Calculations on neutral antisite Pd on the Ru sublattice (Pd_Ru) in tetragonal RuPt4Pd (P4/mmm) (54-atom cell, from the pure elements) with PBEsol yield a formation energy E_f of 0.1 eV.

With HSE06, we obtain for a neutral Ni vacancy in LiNiH3 (Pm-3m) (40-atom cell, from the pure elements) (remark: doubtful: it includes the strain energy of another functional's geometry) a formation energy E_f of 0.6 eV.

With HSE06, we obtain for a neutral Co-site vacancy (V_Co) (6-fold site) in rhombohedral Zr4Co7Ge3Si3 (R3m) (34-atom cell, from the pure elements) (remark: doubtful: it includes the strain energy of another functional's geometry) a formation energy E_f of 2.2 eV.

Calculations on a neutral N-site vacancy (V_N) (site 3 of 4) in rhombohedral ordered Sn1.5GeSi0.5N4 (R3m) (56-atom cell, from the pure elements) with GAM (remark: doubtful: it includes the strain energy of another functional's geometry) yield a formation energy E_f of 1.2 eV.

Calculations on a neutral Al-site vacancy (V_Al) (5-fold site) in tetragonal CaPtAuAl2 (P4/nmm) (30-atom cell, from the pure elements) with r2SCAN yield a formation energy E_f of 1.4 eV.

With r2SCAN, we obtain for a neutral Pt vacancy (site 1 of 4) in HfMoPt4Si6 (Pm) (24-atom cell, from the pure elements) a formation energy E_f of 3.0 eV.

Calculations on a neutral native F interstitial (F_i) in rhombohedral SrRhF6 (R-3m) (24-atom cell, from the pure elements) with LDA (remark: doubtful: it includes the strain energy of another functional's geometry) yield a formation energy E_f of 0.1 eV.

With HSE06+D3(BJ), we obtain for a neutral Pt-on-Te antisite (site 2 of 2) in Pt2Se3Te (P1) (36-atom cell, from the pure elements) (remark: doubtful: it includes the strain energy of another functional's geometry) a formation energy E_f of 1.6 eV.